First-principles data

With r2SCAN+rVV10, we obtain for the band of the skeletal bend at Mo bonded to Cl, two O and S (one mode per cell) at the reacting site after the step S-H* + MoO2Cl2 → S-MoO2Cl* + HCl on dimerized Ge(100)-(2×1) slab with one Ge–SH and one Ge–H bond per dimer (all Ge–SH on the same side of the row) (1.3 nm² cell) (remark: the product may have lower forms) a share of the named motion in the band of 79 %. With LAK on r2SCAN geometries, we obtain for an O atom (bonded to 3 In and 1 Ga; 2.59 Å from the defect) at an O vacancy holding one H (charge -1; as H on metal; the missing O was bonded to 1 In, 2 Ga and 1 Zn; nearest metals Ga at 1.6 Å, Ga at 1.6 Å, Zn at 2.1 Å, In at 2.1 Å and In at 3.7 Å) in amorphous indium gallium zinc oxide with an atomic ratio of In:Ga:Zn = 2:1:1 (remark: such values missed their lab check; a learned potential made the glass; it may ionize in a larger cell; metals trap two of the electrons, and in HSE06 such forms are almost never as stable as charge +1) a quadrupole coupling C_Q of ¹⁷O of -2.75 MHz. Calculations on random substitution of tungsten by rhenium in tungsten (Im3̄m) (25.0 per 100 lattice sites) with GGA-PBEsol yield a root-mean-square displacement of the atoms from their lattice sites of 0.02 Å and a largest principal strain against the perfect crystal at equal volume (in any cell, uncertain by up to 2 points) of 0.1 %. Calculations on the aqueous cleavage of the Si-O bond of Si(OH)3-OSO2OH (a cluster model of SiO2 in sulfuric acid) by OH⁻ with N(CH3)4⁺ (3 further explicit waters, etchant at 1 mol/L, its parts already together, associative path) with ωB97M-V/SMD//B3LYP-D4 (remark: this method missed its lab check; the change with temperature is unreliable; rough, as its top isn't a saddle) yield a Gibbs energy barrier at 80 °C (largest rise from the reactants or any minimum reached first) of 45.3 kJ/mol and a log10 of the Eyring rate per bond in s⁻¹ (80 °C, 1 mol/L of preassociated etchant) of 6.2. With r2SCAN on HSE06 geometries, we obtain for the S-Zr pair (S(O)–Zr(Si)) in low quartz (silicon dioxide) (charge -1, spin 1/2, about C1 symmetry, nucleus: Zr with 3 O at 1.97 to 2.00 Å and 1 S at 2.47 Å, part of the defect and with the most spin) (remark: not checked against measurements) a quadrupole coupling eQVzz/h of ⁹¹Zr of -48.6 MHz. With TASK on r2SCAN+rVV10 geometries, we obtain for tantalum-doped 2H-MoTe₂ (P63/mmc) at a doping concentration of 1.6×10²¹ cm⁻³ (12.5% of Mo sites) (bulk layered crystal, periodic array of neutral dopants, at the undoped r2SCAN+rVV10 lattice, no spin-orbit coupling) (remark: not checked against measurements) a spin splitting of the valence band edge (minority minus majority) of 0.066 eV. Calculations on a C atom (in C7H20NSi, which has no bond to the surface; bonded to 3 H and C; 4.3 Å above the adsorbate-free surface's top heavy atom) of reacted SiMe3(NEt2) (turned into C7H20NSi (with H from the slab, with no bond to the surface)) on OH-terminated anatase TiO₂(001) (4.7 terminal OH nm⁻²) (coverage 0.78 per nm²) with PBEsol ΔSCF on r2SCAN+rVV10 geometries (remark: not checked against measurements; the real surface's full reconstruction is left out; other products may be lower) yield a core-level C 1s binding-energy shift (relative to C bonded to 3 H and C in gaseous SiMe3(NEt2)) of 1.38 eV. Calculations on Al(C₂H₅)F adsorbed on RuAl(110) exposing both Al and Ru atoms with RPBE//rev-vdW-DF2 (remark: the same calculation in rev-vdW-DF2 missed its lab check) yield a formation energy (against Al(s), CH4(g), HF(g) and H2(g)) of -0.62 eV. With HSE06 on r2SCAN+rVV10 geometries, we obtain for wurtzite AlN with Y on 25% of the cation sites, with the dopants filling adjacent basal planes in turn (stress-free, Al36Y12N48 cell, lowest unconstrained path found for polarization reversal in 48 formula units) a computed band gap (at the transition state) of 3.41 eV. Calculations on a Sn atom (in C6H18N3Sn; bonded to 3 N, and to 2 N of the surface) of the adsorbed product of the step N-H* + Sn(NMe2)4 → N-Sn(NMe2)3* + HNMe2 on AlN(101̄0) with coadsorbed NH₂ and H, one on each first-layer Al and N atom, respectively (coverage 1.08 per nm²) with HSE06 ΔSCF on r2SCAN+rVV10 geometries (remark: not checked against measurements; the product may have lower forms) yield a core-level Sn 3d5/2 binding-energy shift (relative to Sn bonded to 4 N in gaseous Sn(NMe2)4) of -1.71 eV. Calculations on an In atom (bonded to 6 O; 3.77 Å from the defect) at an O vacancy (charge 0; the missing O was bonded to 2 In, 1 Ga and 1 Zn; nearest metals Zn at 1.4 Å, In at 1.8 Å, In at 2.3 Å, Ga at 2.7 Å and Ga at 3.8 Å) in amorphous indium gallium zinc oxide with an atomic ratio of In:Ga:Zn = 2:3:1 with r²SCAN (remark: such values missed their lab check, which had only other elements; a learned potential made the glass) yield a quadrupole coupling C_Q of ¹¹⁵In of 166 MHz and a field-gradient asymmetry η of 0.69. Calculations on WPt2 (Immm) (averaged over orientations, single crystal with fully diffuse surfaces) with r2SCAN + a Boltzmann size-effect model (remark: not checked against measurements; its bulk resistivity comes from a calculation that missed its lab check) yield a thin-film resistivity at 295 K (5 nm thick) of 35.9 μΩ cm, a thin-film resistivity at 295 K (10 nm thick) of 29.1 μΩ cm, a thin-film resistivity at 295 K (20 nm thick) of 25.7 μΩ cm and a thin-film resistivity at 295 K (50 nm thick) of 23.6 μΩ cm. With r²SCAN, we obtain for a Ga atom (with a share of the trapped electrons; neighbours O at 1.84, 1.91 and 2.04 Å; nearest metal Zn at 2.41 Å; 4.08 Å from the defect) at interstitial H (charge -1; as a hydroxyl; nearest metals Zn at 2.2 Å, Ga at 2.5 Å, Zn at 2.5 Å, Zn at 2.7 Å and Ga at 3.0 Å) in Ga-Zn-O in the amorphous phase (Ga:Zn at. ratio 1:1) (remark: not checked against measurements; a learned potential made the glass; metals trap two of the electrons; without the cell's charged background, about 0.2 eV higher per unit of positive charge; with the core hole its sign may differ) an initial-state Ga 1s binding-energy shift (relative to its element's mean in the defect-free film) of -0.65 eV and an initial-state Ga 1s binding-energy shift (relative to the same atom without the defect) of -0.21 eV. With RPBE on r2SCAN geometries, we obtain for a Bi atom occupying a Ni lattice site in nickel disilicide (Fm3̄m) (rich limits set by the pure elements or spontaneous vacancies, ignoring other compounds) (remark: not checked against measurements) a solution energy (Ni-rich, Bi from bulk Bi) of 6.46 eV and a solution energy (Si-rich, Bi from bulk Bi) of 5.53 eV. With rev-vdW-DF2, we obtain for an ordered monolayer of the phosphonic acid C12H27O3P (R-PO(OH)2 → RPO3* + H2, R = dodecyl) on bare Ag(111) (remark: this kind of calculation missed its lab check) a packing density with the lowest energy per molecule (out of 3.47, 3.97 and 4.63) of 3.47 molecules/nm². Calculations on the reaction AlClI* → AlI* + Cl* on Al-terminated Ni2Al3(10-11) with rev-vdW-DF2 yield a Al-Cl distance in the transition state (breaking bond) of 2.90 Å, a magnitude of the transition state's imaginary frequency (rigid slab) of 41 cm-1, a net Bader charge on the adsorbate in the transition state of -0.79 e and a zero-point correction to the forward barrier of -0.01 eV.